Computed values

cristobalite-like GeSe2 in #122, Ta_i, μi = μi(pure element) for every species by HSE06 (remark: a lower state may be missing; a hybrid suits this metal reservoir poorly; not checked against measurements) → ΔHf (EF = E_VBM + Eg/2) 1.53 eV, defect charge state q (EF at midgap) 1 e, E_f(q = +3, EF = E_VBM) -1.09 eV, E_f(q = +2, EF = E_VBM) -0.80 eV, E_f(q = +1, EF = E_VBM) 0.31 eV, E_f(q = 0, EF = E_VBM) 1.62 eV
tantalum–mercury neutral-atom pair in isolation, most stable electronic state found, plus sign indicates excess positive charge on the Hg side by scalar-relativistic r2SCAN → dipole at 1 Å internuclear separation -0.60 D, dipole at 1.1 Å internuclear separation -1.07 D, dipole at 1.2 Å internuclear separation -1.71 D, dipole at 1.3 Å internuclear separation -2.38 D, dipole at 1.4 Å internuclear separation -2.91 D, dipole at 1.5 Å internuclear separation -3.09 D
amorphous InZnO_x (In/Zn = 1/5), In atom (bonded to 6 O at 2.15 to 2.30 Å), no defects, quench #6 by r²SCAN (remark: such values missed their lab check, which had only other elements; a learned potential made the glass) → C_Q (e²qQ/h) of ¹¹⁵In 138 MHz, η (EFG) 0.64
a-In–Ga–Zn–O with cation ratio In:Ga:Zn = 5:1:3, O atom (neighbours Ga at 1.87 Å (which has 4 O), Zn at 1.96 Å (4 O), Zn at 2.04 Å (5 O), Zn at 2.08 Å (4 O)), defect-free quenched configuration #5, spectral broadening 1 eV, measured ZnO peak used as the energy calibration standard by LAK with a full core hole on r2SCAN geometries (remark: not checked against measurements; a learned potential made the glass) → O K-edge XANES peak height (absolute cross section, peak 1 of 2) 1.61 Mb, σ_abs at O K-edge peak 2 of 2 0.43 Mb
transition state of the gas-phase ligand exchange Ni(acac)2 + SiH2I2 → Ni(acac)I + SiH2IOC(CH3)(CHC(CH3)(O)), triplet path; acac: acetylacetonate by ωB97X-D3(BJ) → Si-O distance (forming bond) 1.91 Å, Mayer bond order of the developing silicon–oxygen bond 0.51
thermal ALD of RuAl on Al/Ru-terminated RuAl(110) from Ru(chd)(CO)3, then AlH3(N(CH3)3), doses: 10 Pa for 2 s then 100 Pa for 10 s, with 5 s purges, chd: 1,3-cyclohexadiene by a mean-field microkinetic model on rev-vdW-DF2 (worse than guessing on published processes) (remark: this model missed its lab check; growth from the precursor alone may be false; the model has no sink for the precursor's carbon, so any that stays limits growth; the cycles deposit an excess of the co-reactant's metal, with solid Al2O3 favoured; the co-reactant alone keeps depositing its own metal) → net Al loading per cycle at T = 100 °C 3.4e+06 atoms/nm², net Ru loading per cycle at T = 100 °C 0.0053 atoms/nm²
gaseous Mg2(thd)2(dmamp)2 in the saturated vapor over solid Mg2(thd)2(dmamp)2, molecular solid, P-1, 1 f.u. per primitive cell by r2SCAN-D4//rev-vdW-DF2 (remark: the same calculation in rev-vdW-DF2 missed its lab check on differences between like compounds; melting and decomposition are ignored; this method overstates metal-organics' vapor pressures, on average over tenfold; a very soft mode may overstate the entropy and pressure) → mol. frac. at temp. where VP is 1 Torr 1
Sr_i in amorphous Ta2O5, q = +2, mean over supercells by r2SCAN+rVV10 on r2SCAN geometries (remark: not checked against measurements; a learned potential made the glass; a lower path may be missing) → barrier to diffuse 10 Å from its lowest-energy site 3.02 eV
polar orthorhombic (Pca21) HfO2 with Sc on 3.12% of the cation sites and P on 3.12% of the cation sites, stress-free, one quasi-random Hf30ScPO64 cell, single domain, axis 1 the long one and 3 along the polarization as counted from fluorite by r2SCAN+rVV10 → e33^clamped-ion 0.57 C m⁻², ion-relaxation contribution to e33 -1.82 C m⁻², frozen-ion elastic constant C33 449 GPa
gas-phase ligand exchange Mo((CH3)3CN)2(N(CH3)2)2 + AlH3 → MoH((CH3)3CN)2(N(CH3)2) + AlH2(N(CH3)2) by transition-state theory with Eckart tunneling on PBE0-D3(BJ)//ωB97X-D3(BJ) (ωB97X-V for some structures) (remark: not checked against measurements; in ωB97M-V at 300 °C it's limited by collisions, so only an upper bound; overstated, as the saddle lies below the reactants; the pair may be trapped as a complex) → log10 k_HPL at 100 °C (k in cm³/molecule/s) -9.4, log10 k_HPL at 200 °C (k in cm³/molecule/s) -9.3, log10 k_HPL at 300 °C (k in cm³/molecule/s) -9.3, log10 k_HPL at 400 °C (k in cm³/molecule/s) -9.3
sapphire (Al2O3), W_Al, spin-polarized, total moment 0 μB at charge state +3 and 1 μB at charge state +2 by HISS (remark: a lower state was found; this method missed its lab check) → (3+/2+) triple donor level above the valence band 2.68 eV, (3+/2+) triple donor level below the conduction band 6.76 eV
one H2S molecule on free-standing graphene with a 10-atom vacancy cluster (two fused rings) edged by 8 C-H groups (one H per rim carbon), activated complex for permeation by r2SCAN+rVV10 (remark: a lower path may be missing) → guest harmonic frequency ω (highest mode, sheet held rigid) 2715 1/cm, 2nd highest guest harmonic frequency in the rigid-sheet approximation 2688 1/cm, 3rd largest harmonic wavenumber from the guest-only partial Hessian (sheet fixed) 1202 1/cm, 4th highest harmonic vibrational frequency of the guest with the sheet fixed 287 1/cm, 5th highest harmonic vibrational frequency of the guest with the sheet fixed 249 1/cm, 6th highest harmonic vibrational frequency of the guest with the sheet fixed 183 1/cm
a-In–Ga–Zn–O with cation ratio In:Ga:Zn = 1:1:2, Ga atom (neighbours O at 1.84, 1.85 and 1.92 Å; H at 1.55 Å; nearest metal Ga at 2.99 Å; 1.55 Å from the defect) at an O vacancy holding one H (charge -1; as H on metal; the missing O was bonded to 1 In, 1 Ga and 1 Zn; nearest metals Ga at 1.7 Å, In at 2.2 Å, Zn at 2.4 Å, Zn at 3.1 Å and Zn at 3.2 Å) by HSE06 ΔSCF on r2SCAN geometries (remark: not checked against measurements; a learned potential made the glass; it may ionize in a larger cell; metals trap two of the electrons, and in HSE06 such forms are almost never as stable as charge +1; without the cell's charged background, about 0.2 eV higher per unit of positive charge) → Ga 2p core-level shift (CLS) from the mean Ga binding energy in the pristine film -0.22 eV
silanol-terminated SiO2(101) in the α-cristobalite structure, αOH = 4.9 OH/nm² (single silanols only), reaction O-V(NEtMe)3* → O-VH(NEtMe)2* + MeN=CHMe (β-hydride elimination; following O-H* + V(NEtMe)4 → O-V(NEtMe)3* + HNEtMe; the grafted V is bonded to one O of the surface), A = 1.63 nm² per surface cell by RPBE//r2SCAN+rVV10 (remark: not checked against measurements) → energy change of reaction, final state = separated products 1.23 eV, E_rxn, adsorbed final state, no desorption 1.09 eV, desorption energy of the gas-phase product 0.14 eV
V2N in P-31m, Be migration by the vacancy mechanism, on V's site, paired with a vacancy of V by optB86b-vdW on r2SCAN geometries (remark: not checked against measurements; a structure wasn't relaxed in its final electronic state; activation energies built on it missed their lab check) → migration energy along [001] 2.47 eV, upper bound on the barrier to 3D long-range migration, Em 2.60 eV, maximum saddle-point energy of the dopant-moving jumps, with the lowest dopant–vacancy pair as zero 1.11 eV
rutile GeO2 in #136, Pd_Ge, charge -1, spin 1/2, about C2h symmetry, nucleus: O with 2 Ge at 1.84 to 1.86 Å and 1 Pd at 1.99 Å, 1.99 Å from the atom with the most spin, mean of 2 alike by HSE06 → integrated p spin density inside the atomic PAW sphere 0.022 electrons